First-principles data

[DFT (r2SCAN)] Ag at the Σ13 (320)[001] STGB in fcc Cu, one solute atom per 0.69 nm² (remark: not checked against measurements): energy change on moving the solute from a substitutional site in bulk Cu to its most stable site on either fracture surface = -0.85 eV